{"compound": "titanium disilicide (TiSi2)", "space_group": "Fddd", "system": "randomly placed Ta atoms on Ti sites, Ti-site fraction 19%, overall site fraction 6.2/100", "method": "DFT (PBEsol)", "calculated density [g/cm3]": 5.14, "volume change relative to the perfect crystal with the same number of lattice sites (uncertainty at least 0.5 percentage points) [%]": 0.7}
{"compound": "GaF3(01-12) (5-fold-coordinated site)", "system": "ligand transfer F* + SiCl3(CH3) → Cl* + SiFCl2(CH3), which hands Cl to a top Ga atom (originally bonded to 5 F), 2.01 nm² slab cell", "method": "RPBE//r2SCAN+rVV10", "remark": "r2SCAN+rVV10 missed its lab check on barriers", "reaction barrier with respect to the adsorbed reactant [eV]": 0.59, "ΔE_TS (relative to the separated reactants) [eV]": 0.89, "reverse reaction barrier with the products still adsorbed [eV]": 0.65}
{"compound": "CH3C(N)NCH2O(ads) → CH3C(N)NCH2(ads) + O(ads) on the Cu(111) surface", "method": "RPBE//rev-vdW-DF2", "activation energy from the adsorbed reactant [eV]": 0.72}
{"compound": "a-Al2O3 (7.2 OH/nm²)", "system": "band of the O-H stretch of hydrogen-bonded OH bonded to three Al (one mode per cell) at the reacting site before the step O-H* + HfCl4 → O-HfCl3* + HCl, 1.1 nm² per periodic cell", "method": "rev-vdW-DF2", "remark": "not checked against measurements; one small patch, and a learned potential made the glass; other bonds also changed, which the equation doesn't show", "I_IR per cell (E ⊥ surface) [km/mol]": 2.5}
{"compound": "polar orthorhombic (Pca21) HfO2 with Mg on 6.25% of the cation sites and Mo on 6.25% of the cation sites", "system": "zero stress, one Hf28Mg2Mo2O64 SQS supercell, best unconstrained minimum-energy path found for switching 32 f.u.", "method": "DFT-LDA", "remark": "not checked against measurements; the saddle is unconfirmed", "energy barrier for polarization reversal [meV per formula unit]": 44.0}
{"compound": "a free-standing (100) film of 6 cation layers cut from rutile (P42/mnm) SnO2", "system": "2×1 cell, with 3 HF taken up on each face per 30 Å² cell", "method": "r2SCAN+rVV10", "remark": "not checked against measurements", "average bond length d_avg in cation layer 1 from the surface (mean of both sides of the slab) [Å]": 2.041, "average bond length d_avg in cation layer 2 from the surface (mean of both sides of the slab) [Å]": 2.060, "average bond length d_avg in cation layer 3 from the surface (mean of both sides of the slab) [Å]": 2.060}
{"compound": "N_ad on NiAl(100) (Al termination)", "system": "nitrogen overlayer of 4.5 atoms/nm² (3 per cell), most loosely bound atom at its most stable binding site, others left adsorbed", "method": "rev-vdW-DF2", "ν_min(N) (lowest of 3 modes, fixed host) [cm^-1]": 356, "second lowest of the three N normal-mode frequencies in a rigid host [cm^-1]": 398, "frequency ν of the stiffest of the three localized N modes with the host held fixed [cm^-1]": 479}
{"compound": "zinc-blende ZnS(110) with a monolayer of H2S (one per top-layer Zn) that is one-third dissociated to SH and H", "system": "surface Zn atom (bonded to 3 S, and to Cl of the adsorbate; 2.0 Å below the adsorbate-free surface's top heavy atom) beside reacted HCl (split into Cl (on Zn) and H (on S)), θ = 0.82 nm⁻²", "method": "r2SCAN ΔSCF on r2SCAN+rVV10 geometries", "remark": "its lab check passed, but had no case like this; the surface is metastable, as it has a lower form; other products may be lower", "E_B(Zn 2p3/2) − E_B(substrate Zn 2p3/2) [eV]": -0.21, "initial-state part of BE(Zn 2p3/2) − BE(substrate Zn 2p3/2) [eV]": -0.50, "relaxation contribution to the Zn 2p3/2 chemical shift with respect to the substrate peak [eV]": 0.29}